Computed values

With DFT (LDA), we obtain for the Mg$_{Ti}$ defect in hexagonal Cu$_2$Ti (P6/mmm, no. 191) (1 out of 9) (remark: doubtful: it includes the strain energy of another functional's geometry) a substitution energy E$_{sub}$ of 1.13 eV.